Simulation summary

Within r2SCAN+rVV10, trimethylgallium adsorbed on a full inhibitor layer of aniline (bound by aniline → C6H6N* + ½ H2; 4.5 per nm²), less one molecule per cell, on clean TiN(100) (in-plane cell area 1.78 nm²) (remark: not checked against measurements) is found to have a molecular adsorption energy (negative if bound) of -0.82 eV.
The reaction [C2H5O]* + Hf(MeCp)2Me(OMe) → Me* + [C2H5O]Hf(MeCp)2(OMe) (Hf(MeCp)2Me(OMe) = methoxo(methyl)bis(methylcyclopentadienyl)hafnium) at a full inhibitor layer of ethanol (bound by EtOH + OH* → C2H5O* + H2O; 5.9 per nm²), less one molecule per cell, on amorphous HfO2 with 6.7 OH per nm² (1.19 nm² cell) was studied in ωB97M-V//r2SCAN+rVV10 (remark: not checked against measurements; from a constrained structure, not a true saddle; one patch of a glass that a learned potential made), where its transition-state energy relative to the separated reactants equals 1.58 eV and its activation energy from the adsorbed state equals 2.69 eV.
The reaction [C4H6O]H* + RuO4 → [C4H6O]ORuO2(OH)* at a full inhibitor layer of butanal (bound by butanal → C4H7O* + ½ H2; 3.8 per nm²) on bare ruthenium(0001) (10 Pa gas pressure, 1.57 nm² cell) was studied in transition-state theory on r2SCAN+rVV10 (remark: not checked against measurements; its electronic state is in doubt; the adsorbed precursor is ionized, so this holds only at about one per cell; with estimated vibrations), where its lg(A/s⁻¹) for the forward reaction of the adsorbed reactant, T = 250 °C equals 10.9.
Within transition-state theory on optB88-vdW//r2SCAN+rVV10, the reaction AlEt3 → AlEt2* + Et* (AlEt3 = triethylaluminium) at a full inhibitor layer of aniline (bound by aniline → C6H6N* + ½ H2; 2.7 per nm²) on bare W(110) (1.48 nm² cell, gas at 10 Pa) (remark: not checked against measurements; an unconfirmed saddle; the product can fall back, so it assumes a further step that takes 1 s; with estimated vibrations) is found to have a common logarithm of the net per-site reaction rate in s⁻¹ at 150 °C, competition from other reactions ignored of -24.3, a common logarithm of the net per-site reaction rate in s⁻¹ at 250 °C, competition from other reactions ignored of -22.0 and a common logarithm of the net per-site reaction rate in s⁻¹ at 350 °C, competition from other reactions ignored of -20.9.
Bis(ethylcyclopentadienyl)ruthenium adsorbed on a full inhibitor layer of aniline (bound by aniline + OH* → C6H6N* + H2O; 2.7 per nm²) on native oxide of molybdenum, modeled as amorphous MoO3 with 4.1 OH per nm² (10 Pa gas pressure, 1.46 nm² cell) was studied in transition-state theory on HSE06-D3(BJ)//r2SCAN+rVV10 (remark: not checked against measurements; one patch of a glass that a learned potential made; with estimated vibrations), where its log10(equilibrium coverage) of the molecularly adsorbed species at 250 °C, as a fraction of sites and with reactions neglected equals -5.2.
The reaction C6H12BO3* + H* → C6H13BO3 at a full inhibitor layer of pinacolborane (bound by HBpin + H* → BC6H12O2* + H2; 2.7 per nm²) on a-Al2O3 slab with 7.2 surface OH per nm² (in-plane cell area 1.11 nm²) was studied in transition-state theory on HSE06-D3(BJ)//r2SCAN+rVV10 (remark: r2SCAN+rVV10 missed its lab check on layers' densities and losses; one patch of a glass that a learned potential made; the slab has a lower form), where its Arrhenius Ea,fwd at 250 °C equals 0.64 eV, its common logarithm of the forward-reaction rate coefficient in s⁻¹ at 250 °C equals 7.0, its base-10 logarithm of the reverse rate coefficient in s⁻¹ at 250 °C equals 12.2, its kB T² d ln k_des/dT for the gaseous product at 250 °C equals 0.79 eV and its log10 of the desorption rate constant of the gaseous product in s⁻¹ at 250 °C equals 10.5.
The reaction Mo(PhEt)2 → Mo(PhEt)* + PhEt (Mo(PhEt)2 = bis(ethylbenzene)molybdenum) on amorphous Si2N2O with 1.7 NH2, 3.4 OH and 3.4 NH per nm² (1.18 nm² cell) was studied in HSE06-D3(BJ)//r2SCAN+rVV10 (remark: not checked against measurements; a structure isn't fully relaxed; its edge-sharing tetrahedra may be unusually reactive; one patch of a glass that a learned potential made; the slab has a lower form), where its reaction energy from the separated reactants to the separated products equals 1.39 eV.
MoO2Cl2 adsorbed on a full inhibitor layer of bis(dimethylamino)dimethylsilane (bound by SiMe2(NMe2)2 → SiC4H12N* + C2H6N*; 1.3 per nm²) on bare cubic TaN(100), distorted (1.54 nm² cell) was studied in optB88-vdW//r2SCAN+rVV10 (remark: not checked against measurements; includes a rearrangement of the surface; its electronic state is in doubt; the ideal slab's distortion is peculiar to this cell), where its molecular adsorption energy (negative if bound) equals -4.81 eV.
Within transition-state theory on r2SCAN+rVV10, the reaction [C6H5O]* + MoO2Cl2 → Cl* + [C6H5O]MoO2Cl at a full inhibitor layer of phenol (bound by phenol + OH* → C6H5O* + H2O; 4.1 per nm²) on amorphous SiO2 with 4.1 OH per nm² (1.45 nm² cell, gas at 10 Pa) (remark: not checked against measurements; one patch of a glass that a learned potential made; the slab has a lower form; with estimated vibrations) is found to have a common logarithm of the net per-site reaction rate in s⁻¹ at 250 °C, competition from other reactions ignored of -16.6, a common logarithm of the net per-site reaction rate in s⁻¹ at 400 °C, competition from other reactions ignored of -13.0 and a common logarithm of the net per-site reaction rate in s⁻¹ at 550 °C, competition from other reactions ignored of -10.6.
Within r2SCAN+rVV10, H2 adsorbed on amorphous Si3N4 with 4.3 NH2 and 4.3 NH per nm², carrying the product of N-H* + Ru(acac)2(CO)2 → N-Ru(acac)(CO)2* + Hacac (in-plane cell area 2.33 nm²) (remark: not checked against measurements; one patch of a glass that a learned potential made; the precursor's own reaction is doubtful; the slab has a lower form) is found to have a molecular adsorption energy (negative if bound) of -0.47 eV.
Within optB88-vdW//r2SCAN+rVV10, the reaction Ru(tmm)(CO)3 → Ru(tmm)(CO)2* + CO (Ru(tmm)(CO)3 = tricarbonyl(trimethylenemethane)ruthenium) at a full inhibitor layer of ethanol (bound by EtOH + OH* → C2H5O* + H2O; 4.5 per nm²) on hydroxylated monoclinic ZrO2(-111), with 4.5 bridging OH per nm² (1.33 nm² cell) (remark: not checked against measurements; a higher saddle may lie on the way; from a constrained structure, not a true saddle; the constraint may raise the top) is found to have a transition-state energy relative to the separated reactants of 2.75 eV, an activation energy from the adsorbed state of 3.42 eV and an inhibitor-induced shift in transition-state energy (inhibited minus uninhibited surface, each at its best site) of 2.12 eV.
Within transition-state theory on r2SCAN+rVV10, the reaction AlCl3 → AlCl2* + Cl* at a full inhibitor layer of aniline (bound by aniline → C6H6N* + ½ H2; 5.4 per nm²) on bare Cu(111) (1.48 nm² cell, gas at 10 Pa) (remark: not checked against measurements; an inhibitor lifts off the surface, over an unknown barrier; from a constrained structure, not a true saddle; includes a rearrangement of the surface; the product can fall back, so it assumes a further step that takes 1 s; the top may be a constrained point on the way into the layer; with estimated vibrations) is found to have a common logarithm of the net per-site reaction rate in s⁻¹ at 150 °C, competition from other reactions ignored of -3.8, a common logarithm of the net per-site reaction rate in s⁻¹ at 250 °C, competition from other reactions ignored of -5.3 and a common logarithm of the net per-site reaction rate in s⁻¹ at 350 °C, competition from other reactions ignored of -6.3.
Within RPBE//r2SCAN+rVV10, the reaction RuCp2 → Ru(C5H5)* + C5H5* (RuCp2 = bis(cyclopentadienyl)ruthenium) on Mo(110) with a (2×1) array of threefold-coordinated O adatoms at a coverage of 0.5 ML (in-plane cell area 1.12 nm²) (remark: r2SCAN+rVV10 missed its lab check on barriers; a higher saddle may lie on the way) is found to have an activation energy from the adsorbed state of 2.34 eV and a transition-state energy relative to the separated reactants of 2.71 eV.
The reaction Ru(tmm)(CO)3 → C7H5O3Ru* + H* (by C-H scission; Ru(tmm)(CO)3 = tricarbonyl(trimethylenemethane)ruthenium) at a full inhibitor layer of butylphosphonic acid (bound by BuPO3H2 → PC4H10O3* + ½ H2; 5.4 per nm²), less one molecule per cell, on bare cobalt(0001) (in-plane cell area 1.47 nm²) was studied in r2SCAN+rVV10 (remark: not checked against measurements; an unconfirmed saddle; the inhibitors move aside, over an unknown barrier; the top may be a constrained point on the way into the layer), where its transition-state energy relative to the separated reactants equals 1.79 eV, its activation energy from the adsorbed state equals 2.34 eV and its inhibitor-induced shift in transition-state energy (inhibited minus uninhibited surface, each at its best site) equals 4.18 eV.
Within HSE06-D3(BJ)//r2SCAN+rVV10, the reaction RuH(chd)(CO)2* + H2 → RuH2(CO)2(chd·H)* on Si(100)-(2×1), with one H on each dimer atom, carrying the product of Ru(chd)(CO)3 → Ru(chd)(CO)2* + CO (in-plane cell area 1.18 nm²) (remark: not checked against measurements; other bonds change too) is found to have an energy of the adsorbed products relative to the separated reactants of 0.30 eV.
Within transition-state theory on optB88-vdW//r2SCAN+rVV10, the reaction Ge-H* + Si3H8 → Ge-SiH2(SiH3)* + SiH4 on H-terminated Si0.5Ge0.5(100)-(2×1) (one H per dimer atom) (10 Pa gas pressure, 1.22 nm² cell) (remark: r2SCAN+rVV10 missed its lab check on sticking probabilities; one random arrangement of the alloy; with estimated vibrations) is found to have a common logarithm of the net per-site reaction rate in s⁻¹ at 150 °C, competition from other reactions ignored of -16.4, a common logarithm of the net per-site reaction rate in s⁻¹ at 250 °C, competition from other reactions ignored of -13.3, a common logarithm of the net per-site reaction rate in s⁻¹ at 350 °C, competition from other reactions ignored of -11.2 and a common logarithm of the net per-site reaction rate in s⁻¹ at 450 °C, competition from other reactions ignored of -9.7.
The reaction [C4H9S]* + Hf(NMe2)4 → NMe2* + [C4H9S]Hf(NMe2)3 (Hf(NMe2)4 = tetrakis(dimethylamido)hafnium) at a full inhibitor layer of butanethiol (bound by BuSH → C4H9S* + ½ H2; 6.5 per nm²), less one molecule per cell, on clean NiAl(110) (in-plane cell area 0.92 nm²) was studied in r2SCAN+rVV10 (remark: not checked against measurements; a lower path may exist; a surface atom is drawn up, over an unknown barrier; an inhibitor lifts off the surface, over an unknown barrier; from a constrained structure, not a true saddle; the reference layer relaxed to a lower form), where its transition-state energy relative to the separated reactants equals 2.71 eV and its activation energy from the adsorbed state equals 3.56 eV.
Within transition-state theory on rev-vdW-DF2//r2SCAN+rVV10, the reaction [C4H9S]* + HfCl4 → Cl* + [C4H9S]HfCl3 at a full inhibitor layer of butanethiol (bound by BuSH → C4H9S* + H*; 3.6 per nm²) on bare CoSi2(111) with the surface stacking sequence Si/Co/Si (10 Pa gas pressure, 1.10 nm² cell) (remark: not checked against measurements; from a constrained structure, not a true saddle; with estimated vibrations) is found to have a common logarithm of the net per-site reaction rate in s⁻¹ at 150 °C, competition from other reactions ignored of -5.9, a common logarithm of the net per-site reaction rate in s⁻¹ at 250 °C, competition from other reactions ignored of -4.8 and a common logarithm of the net per-site reaction rate in s⁻¹ at 350 °C, competition from other reactions ignored of -4.0.
Within r2SCAN+rVV10, the reaction Ru(acac)3 → Ru(acac)2* + acac* (Ru(acac)3 = tris(acetylacetonato)ruthenium) on bare platinum(111) (in-plane cell area 1.67 nm²) (remark: this method missed its lab check on barriers; a higher saddle may lie on the way; its electronic state is in doubt; the adsorbed molecule has a nearly broken bond; the saddle may be that of another motion) is found to have an activation energy from the adsorbed state of 0.90 eV.
Within transition-state theory on optB88-vdW//r2SCAN+rVV10, the reaction MoH(C5H5)2* + H2 → MoH2(C5H5)* + CpH on Cu2O(100) with 5.6 bridging OH per nm² (a model of copper's native oxide), carrying the product of MoCp2H2 → MoH(C5H5)2* + H* (10 Pa gas pressure, 1.43 nm² cell) (remark: not checked against measurements) is found to have an Arrhenius activation energy of the reaction from the adsorbed state at 250 °C of 1.99 eV, a log k (base 10, k in s⁻¹) for the surface reaction from the adsorbed state at 250 °C of -9.0, a base-10 logarithm of the reverse rate coefficient in s⁻¹ at 250 °C of 1.1, a kB T² d ln k_des/dT for the gaseous product at 250 °C of 0.92 eV, a log10 of the desorption rate constant of the gaseous product in s⁻¹ at 250 °C of 9.3 and a decadic logarithm of the reaction probability per incident molecule at 250 °C of -21.2.